Computed values

β-sodium ferrite by r2SCAN+U+rVV10 → calculated least direct gap 3.57 eV
Br6 Mg1 Sr2 [P-31m, no. 162] by HSE06+D3 → calculated least direct gap 5.23 eV, density 3.88 g/cm³
Cd3 Cs1 S5 Sc1 [R3m, no. 160] by HSE06 → calculated least direct gap 2.67 eV
CsH2AsO4 [Fdd2] by HSE06 → calculated least direct gap 6.06 eV
Al4 Cd1 S7 [C2, no. 5] by r2SCANh → calculated least direct gap 4.05 eV, density 2.78 g/cm³, energy above competing phases 15 meV/atom
Sr2MnSnO6 [R-3] by HSE06 → calculated least direct gap 2.64 eV
Rh1 S4 Tl1 Zr1 [C2/c, no. 15] by HSE06 → calculated least direct gap 1.50 eV
KAgF3 [Pnma] by HSE06 → calculated least direct gap 2.06 eV, density 4.08 g/cm³, energy above competing phases -11 meV/atom